DFT results

Formula, Symmetry, Method, Result, observed
Pt2CdSb, "Pbcm, no. 57", r2SCAN+rVV10, crystallographic density Dx 12.87 g/cc; formation energy with respect to competing phases 13 meV/atom; cohesion energy 4.46 eV/atom; N(EF) 0.31 per eV per atom, -
Fe6Sn2Si, P-62m, r²SCAN, crystallographic density Dx 7.91 g/cc; formation energy with respect to competing phases 239 meV/atom; cohesion energy 4.22 eV/atom; N(EF) 0.53 per eV per atom, -
La2MgCo2, "Cmmm, no. 65", r²SCAN, crystallographic density Dx 5.65 g/cc; formation energy with respect to competing phases 55 meV/atom; cohesion energy 3.84 eV/atom; N(EF) 0.56 per eV per atom, -
Ba2HoCl7, "P21/c, no. 14", r²SCAN, crystallographic density Dx 4.07 g/cc; formation energy with respect to competing phases -16 meV/atom, -
Ti3Al (trititanium aluminide), "P63/mmc, no. 194", r²SCAN, crystallographic density Dx 4.28 g/cc; formation energy with respect to competing phases -41 meV/atom; cohesion energy 4.71 eV/atom; N(EF) 0.53 per eV per atom, density 4.2 g/cm³
Cd4Te2SeS, "I-42m, no. 121", r2SCAN+rVV10, crystallographic density Dx 5.56 g/cc; formation energy with respect to competing phases 26 meV/atom; cohesion energy 2.62 eV/atom, -
Li2TcF6, "P-31m, no. 162", r2SCAN+rVV10, crystallographic density Dx 4.07 g/cc; formation energy with respect to competing phases -85 meV/atom; cohesion energy 4.56 eV/atom, -
wurtz-stannite Li2CdSnS4, -, r2SCAN+rVV10, crystallographic density Dx 3.45 g/cc; formation energy with respect to competing phases -11 meV/atom; cohesion energy 3.54 eV/atom, -
ZnMo2O4, Ima2, r²SCAN, crystallographic density Dx 6.96 g/cc; formation energy with respect to competing phases 67 meV/atom; cohesion energy 5.23 eV/atom; N(EF) 0.08 per eV per atom, -
ordered ZnSe0.8S0.2, "R3m, no. 160", r2SCAN+rVV10, crystallographic density Dx 5.13 g/cc; formation energy with respect to competing phases 8 meV/atom; cohesion energy 3.07 eV/atom, -
Sc2N, R-3m, GGA-PBEsol, crystallographic density Dx 3.70 g/cc; N(EF) 0.69 per eV per atom, -
Cs2AuZn2, "P3m1, no. 156", rev-vdW-DF2, crystallographic density Dx 4.93 g/cc; formation energy with respect to competing phases 25 meV/atom; N(EF) 0.56 per eV per atom, -